berndtite (SnS2) (space group P-3m1) | PBE+D3(BJ) | bulk modulus: 36 GPa; vs experiment: bulk modulus 27.9 GPa
C15 Al2Ca (space group Fd-3m) | DFT (PBEsol) | bulk modulus: 59 GPa; vs experiment: bulk modulus 47 GPa
antifluorite Na2Se (space group Fm-3m), +1% biaxial strain in the (110) plane | DFT (PBEsol) | bulk modulus: 24 GPa
PbAg3 (space group Pm-3m) | PET-OMAD-S (machine-learned potential) | bulk modulus: 77 GPa